{"compound": "vacancy-compensated Al-doped Pca2₁ Hf0.5Zr0.5O2, Al on 6.25% of cation sites and vacancies on 1.56% of O sites", "system": "(001) layer under equibiaxial strain of 0%, one Hf15Zr15Al2O63 special quasi-random cell, domain-wall-free switching through Pbcm with oxygen displaced across the cation layers", "method": "PBEsol", "remark": "not checked against measurements", "switching barrier [meV per formula unit]": 144.9, "energy of the reversed state relative to the start, with the dopants left in place [meV per formula unit]": 10.8, "spontaneous polarization (half the charge switched along c) [μC/cm²]": 71.4}
{"compound": "wurtzite GaN with 16.7% Mg and 16.7% Zr on the cation sublattice", "system": "0 GPa, one Ga32Mg8Zr8N48 quasirandom supercell, spatially uniform +P to −P switching through P6_3/mmc", "method": "PBEsol", "remark": "not checked against measurements", "switching barrier [meV per formula unit]": 211.2, "energy of the reversed state relative to the start, with the dopants left in place [meV per formula unit]": -1.2, "spontaneous polarization (half the charge switched along c) [μC/cm²]": 118.8}